DFT results

1. YAgAs2 [P4/nmm]: r2SCAN meta-GGA resistivity–mean free path product along the worst axis 315 ×10⁻¹⁶ Ω m²
2. As1 Sc4 Se2 Te1 [P2/m]: r2SCAN meta-GGA Sc 3d projected DOS at the Fermi level (states/eV per Sc atom) 0.89, As 4s projected DOS at the Fermi level (states/eV per As atom) 0.004, As 4p projected DOS at the Fermi level (states/eV per As atom) 0.051, Te 5s projected DOS at the Fermi level (states/eV per Te atom) 0.003, Te 5p projected DOS at the Fermi level (states/eV per Te atom) 0.074, Se 4p projected DOS at the Fermi level (states/eV per Se atom) 0.053